Calculated properties

rhombohedral SmSI in R-3m, no. 166 was studied in r2SCAN+rVV10, where its free path beyond which half of the heat is carried at 300 K by the Boltzmann equation in r2SCAN equals 20.0 nm, its mean lattice thermal conductivity with one isotope of each element at 300 K by the Boltzmann equation in r2SCAN equals 2.21 W/(m K), its share of the heat-carrying phonons' scattering that is by four-phonon collisions at 300 K by the Boltzmann equation in r2SCAN equals 8 % and its lattice thermal conductivity in r2SCAN with dispersion forces at 300 K in the best direction equals 2.9 W/(m K).

Within r2SCAN+rVV10, orthorhombic ErSeI in Pmmn, no. 59 is found to have a free path beyond which half of the heat is carried at 300 K by the Boltzmann equation in r2SCAN of 17.0 nm, a mean lattice thermal conductivity with one isotope of each element at 300 K by the Boltzmann equation in r2SCAN of 2.77 W/(m K), a share of the heat-carrying phonons' scattering that is by four-phonon collisions at 300 K by the Boltzmann equation in r2SCAN of 16 % and a lattice thermal conductivity in r2SCAN with dispersion forces at 300 K in the best direction of 4.3 W/(m K).

orthorhombic Ba3TeO4Br2 in Amm2, no. 38 was studied in r2SCAN+rVV10, where its free path beyond which half of the heat is carried at 300 K by the Boltzmann equation in r2SCAN equals 17.3 nm, its mean lattice thermal conductivity with one isotope of each element at 300 K by the Boltzmann equation in r2SCAN equals 2.33 W/(m K), its share of the heat-carrying phonons' scattering that is by four-phonon collisions at 300 K by the Boltzmann equation in r2SCAN equals 11 % and its lattice thermal conductivity in its best direction at 300 K by the Boltzmann equation in r2SCAN equals 3.14 W/(m K).

Within r2SCAN, BaNiF6 in R-3 (temperature: 300) is found to have a free path beyond which half of the heat is carried at 300 K by the Boltzmann equation in r2SCAN of 12.2 nm.

rhombohedral YBrF2 in R-3m, no. 166 was studied in r2SCAN+rVV10, where its free path beyond which half of the heat is carried at 300 K by the Boltzmann equation in r2SCAN equals 10.3 nm, its mean lattice thermal conductivity with one isotope of each element at 300 K by the Boltzmann equation in r2SCAN equals 2.12 W/(m K), its share of the heat-carrying phonons' scattering that is by four-phonon collisions at 300 K by the Boltzmann equation in r2SCAN equals 10 % and its lattice thermal conductivity in r2SCAN with dispersion forces at 300 K in the best direction equals 2.7 W/(m K).